crystal	space group	method	electron effective mass [m_e]
KNaAl2H8	R-3m	DFT-r2SCAN	0.59